| Formula | Case | Functional | Remark | Result |
|---|---|---|---|---|
| Si dangling bond back-bonded to two Si and one O near the interface of the HfO2/SiO2/Si(001) stack | 0.5 Å into the Si from interface 4, the lower (001) face of Si against SiO2, total charge 0, reaction: Si-H + H2O → Si-OH + H2 | RPBE | one path at one site in one model; not checked against measurements | IS energy vs. isolated neutral passivated site + H2O(g) -0.68 eV |
| near-interface Si dangling bond (back bonds: 2 N, 1 O) in Si2N2O on Si(001) | 3.4 Å into the amorphous Si2N2O from interface 2, total charge 0, reaction: Si-F + H2O → Si-OH + HF | HISS | one path at one site in one model; not checked against measurements | IS energy vs. isolated neutral passivated site + H2O(g) 0.47 eV; transition-state energy ETS referenced to the isolated neutral passivated dangling bond and H2O(g) 2.10 eV |
| a Si dangling bond (backed by two C and one N) near the interface of nitrided SiO2 on 4H-SiC(11-20) | 0.6 Å into the 4H-SiC from interface 1, total charge 0, reaction: Si-F + H2O → Si-OH + HF | r2SCAN | one path at one site in one model; an end point may not be fully relaxed; the reactants have a lower arrangement; not checked against measurements | IS energy vs. isolated neutral passivated site + H2O(g) 0.34 eV |
| near-interface Si dangling bond (back bonds: 2 N, 1 O) in Si4O5N2 on Si(001) | 4.1 Å into the amorphous Si4O5N2 from interface 1, total charge 0, reaction: Si-Cl + H2O → Si-OH + HCl | r2SCAN | one path at one site in one model; an end point may not be fully relaxed; the path dips below its start; not checked against measurements | IS energy vs. isolated neutral passivated site + H2O(g) -0.24 eV |